Calculated properties

Within HSE06 hybrid DFT, a (001)-oriented surface of baryte (BaSO4) (10.7 Å slab) is found to have a surface energy of 0.34 J/m².
Within HSE06 hybrid DFT, Sb on the Si site (4-fold site) in Zr2NiSi2 in C2/m (on 1 of 12 sublattice sites) is found to have a density of states within about 0.4 eV of the Fermi level of 0.409 states/eV per atom.
Within optB88-vdW, HfMoN in P4/nmm is found to have a density of states within about 0.4 eV of the Fermi level of 0.401 states/eV per atom.
Within r²SCAN+rVV10, Pt on the Ta site in Ca2Ta2O7 in Fd-3m (on 1 of 8 sublattice sites) is found to have a net spin moment of the cell of 1 μB and a largest spin moment on one atom of 0.183 μB.
Ge on the Al site (next to 6 Al and 8 Ni) in PtNi2CuAl4 in P4mm (on 1 of 16 sublattice sites) was studied in DFT (PBEsol), where its substitution energy equals 0.96 eV.
Within HSE06 hybrid DFT, Pt4In(001) in Imma (20.8 Å slab) is found to have a calculated band gap of 0.00 eV.
A neutral Sr vacancy in SrCu4As2 in P4_2/mnm (28-atom supercell, referenced to the pure elements) was studied in DFT (PBEsol), where its formation energy equals 3.30 eV.
FeVO4-IV(001) (7.1 Å slab) was studied in r2SCAN meta-GGA (remark: not the ground state; doubtful: it includes the strain energy of another functional's geometry), where its surface energy equals 1.21 J/m².
Within DFT-LDA, Pt substituting for Co in CoAg2Al2 in R3m (1 in 7) is found to have a density of states within about 0.4 eV of the Fermi level of 0.643 states/eV per atom, a spin polarisation near the Fermi level of -34.27 %, a net spin moment of the cell of 6.493 μB and a largest spin moment on one atom of 1.065 μB.
6R-CaSi2(11-20) in R-3m (5.8 Å slab) was studied in DFT (PBEsol), where its work function equals 3.66 eV.
Within HSE06 hybrid DFT, Sr3Bi2(11-20) in P-3m1 (11.2 Å slab) is found to have a surface energy of 0.51 J/m².
MnRu5Ga4(101) in P4/mmm (11.7 Å slab) was studied in r²SCAN+rVV10 (remark: doubtful), where its magnetic moment equals 0.35 μB per atom.
Within DFT (PBEsol), Hf2PdP2 in P6_3/mmc (remark: without LO-TO splitting) is found to have a highest zone-center phonon of 429 cm⁻¹.
Within r2SCAN meta-GGA, a neutral Zr-on-Zn antisite in Zr2MnZn in P4/mmm (32-atom simulation cell) is found to have a mean outward shift of the defect site's first shell of neighbours of 0.074 Å and a largest shift of a host atom of 0.076 Å.
Nb4V2Mo3(10-10) in P-3m1 (11.6 Å slab) was studied in PET-OMat-S (machine-learned potential), where its surface energy equals 2.49 J/m².
Within r2SCAN meta-GGA, the (010) surface of Pb2CdSe2Te in Immm (12.1 Å film) is found to have a mean distance to the nearest neighbour of 2.862 Å, a distance between the film's outermost nuclei of 9.934 Å and a shortest distance between two atoms of 2.797 Å.
Within r²SCAN+D3(BJ)-ATM, the (100) surface of Sr2TaO4 in I4/mmm (8.0 Å film) is found to have a work function of 2.77 eV.
The (0001) surface of Ca2Pd6Si in R-3m (20.2 Å film) was studied in DFT (PBEsol), where its mean distance to the nearest neighbour equals 2.440 Å, its distance between the film's outermost nuclei equals 17.83 Å and its shortest distance between two atoms equals 2.267 Å.
RhAs2 in P2_1/c was studied in vdW-DF-cx, where its calculated smallest direct gap equals 0.443 eV. As measured, it has an optical gap of 1.15 eV (powder, 298 K, diffuse reflectance).
Within HSE06 hybrid DFT, Cu8Sn3 in C2/m is found to have a volume of 14.8 Å³ per atom.
Within r2SCAN meta-GGA, NbAlC in P4/nmm is found to have a density of states within about 0.4 eV of the Fermi level of 0.441 states/eV per atom.
A neutral Ir vacancy (next to 9 Ir and 3 Zn) in Ir3Zn in P-6m2 (36-atom cell, Ir-rich) was studied in SOGGA (remark: doubtful: it includes the strain energy of another functional's geometry), where its formation energy equals 2.15 eV.
chalcopyrite CuGaS2 in I-42d was studied in HISS, where its calculated widest gap near the Fermi level equals 2.878 eV and its calculated gap between filled and empty levels equals 2.878 eV. As measured, it has a band gap of 2.44 eV (chalcopyrite).
As on the Sb site in BaSb2B2O7 in R32 (on 1 of 8 sublattice sites) was studied in r2SCAN meta-GGA, where its lattice constant a equals 5.078 Å, its lattice constant c equals 22.02 Å, its mean distance from the doped site to its 3 nearest neighbours equals 1.778 Å and its change in volume per atom equals -1.009 %.